DFT results

With HSE06, we obtain for monoclinic NpPb₃Li₂Se₆ in C2/m, No. 12 a theoretical VBM–CBM gap of 1.48 eV.
Calculations on CaPd3Sn2 in P6/mmm with r2SCAN yield a free-carrier plasma energy without interband screening of 4.97 eV, a minimum unscreened plasma energy over polarizations of 3.74 eV, a lowest plasmon frequency of 12.33 eV, a quasi-static Q_LSPR (−ε_1/ε_2) at 633 nm of 0.61, a solar absorptance at zero transmittance of 42 % and a VLT (10 nm film) of 42 %.
Calculations on Ca2ZnAs2 in Cmc21 with r2SCAN yield a m_h* (∥ a) of 0.29 mₑ, a hole eff. mass (b direction) of 0.70 mₑ and a c-axis hole effective mass of 1.2 mₑ.
With r²SCAN shifted to the HSE06 gap, we obtain for monoclinic CsN₃S₂O₄ in P2₁/c, No. 14 a refractive index n (λ → ∞) of 1.79, an ε_∞ of 3.19, a real part of the complex refractive index at 589 nm of 1.85, a long-wavelength Δn of 0.295, a refractive-index anisotropy at 589 nm of 0.348 and an Abbe's number of 15.